[r2SCAN] Ag3Cu4 in R3, neutral copper vacancy defect (v_Cu) (site 1 of 2), 28-atom cell: average nearest-neighbor outward relaxation at the defect site = -0.002 Å, maximum host-atom displacement = 0.065 Å
[MACE-MPA-0 (machine-learned potential)] In2GaSb3 in P21, Al substituting for Ga, 1 in 4: ΔE_sub = -0.02 eV
[PBEsol] MnPtPd2 in P4/mmm, neutral platinum-on-manganese antisite (Pt_Mn), 32-atom cell: average nearest-neighbor outward relaxation at the defect site = 0.016 Å, maximum host-atom displacement = 0.021 Å
[r2SCAN+D3(BJ)] As10Te3 in R-3m: cell length a = 3.857 Å, cell length c = 72.08 Å
[PBEsol] BeHgPb2S4 in P-42m: mean atomic volume = 25.7 Å3/atom
[PBEsol] Hf3NbN4 in R-3m, bismuth-on-niobium substitution (Bi_Nb), 1 in 4: density of states within about 0.4 eV of the Fermi energy = 0.341 states/eV per atom
[HSE03] In2PAs in Pmc21, gallium-on-indium substitution (Ga_In) (site 2 of 2), 1 in 16: calculated max. energy gap near E_F = 0.824 eV, calculated HOMO-LUMO gap = 0.824 eV
[r2SCAN] In7Te in Fm-3m, neutral N interstitial, 32-atom cell: maximum host-atom displacement = 0.620 Å
[MACE-MPA-0 (machine-learned potential)] Ba3Sr5S8 in Amm2: ΔE_f = -2.01 eV atom⁻¹
[optB88-vdW] TaNbP2 in Pc: calculated HOMO-LUMO gap = 0.000 eV
[SevenNet-0 (machine-learned potential)] TaMn2Al in Fm-3m: mean atomic volume = 13.5 Å3/atom
[r2SCAN] ZrSn2Se6 in P-31m, free-standing 2D crystal, 2 layers: electron affinity χ = 5.78 eV
[PET-OMAD-S (machine-learned potential)] Mg3Y3Rh2Zn in P-62m: softest optical mode frequency at q = 0 (negative if unstable) = 96.39 1/cm
[PET-OMat-S (machine-learned potential)] Mg2PtSn(0001) slab in P63/mmc, 12.6 Å film: surface energy per unit area = 0.84 J m⁻²
[vdW-DF3-opt1] Hf6CoSe2 in P31m, tellurium-on-selenium substitution (Te_Se), 1 in 6 (remark: doubtful: it includes the strain energy of another functional's geometry): ΔE_sub = 0.89 eV
[r2SCAN] Ba3Pd4Au4 in I-42m: density of states within about 0.4 eV of the Fermi energy = 0.224 states/eV per atom
[HSE06] Cu3Sn in P63/mmc, indium-on-copper substitution (In_Cu), 1 in 18 (remark: doubtful: it includes the strain energy of another functional's geometry): ΔE_sub = 0.80 eV
[HSE06] In2S3 in P-1: calculated max. energy gap near E_F = 2.226 eV, calculated HOMO-LUMO gap = 2.226 eV; vs experiment: In2S3 (I41/amd): band gap 2.1 eV
[HSE06] Pd2Au4In3 in C2/c (remark: doubtful: it includes the strain energy of another functional's geometry): ΔE_f = -0.36 eV atom⁻¹
[r2SCAN] CaYIr2Ga in C2, neutral calcium-on-yttrium antisite (Ca_Y), 35-atom cell (remark: doubtful: the result may have an error that comes from the set-up or the analysis): average nearest-neighbor outward relaxation at the defect site = 0.012 Å
[HISS] ZrGe in Pnma (remark: doubtful: the average over energy may be far from the value at the Fermi level itself, and can even change the other way): density of states within about 0.4 eV of the Fermi energy = 0.212 states/eV per atom
[PBEsol] SrPdIn in P-62m, (10-10) surface, 19.6 Å film (remark: doubtful): density of states within about 0.2 eV of the Fermi energy = 0.559 states/eV per atom
[DSH] ZrSe3 in P21/m, ruthenium-on-zirconium substitution (Ru_Zr), 1 in 8: calculated max. energy gap near E_F = 1.235 eV, calculated HOMO-LUMO gap = 1.235 eV; vs experiment: undoped ZrSe3 (ZrSe3 type, P21/m): optical gap 1.25 eV
[LDA] CaGa4O7 in C2/c, phosphorus-on-oxygen substitution (P_O) (site 1 of 4), 1 in 14 (remark: doubtful: it includes the strain energy of another functional's geometry): ΔE_sub = 5.92 eV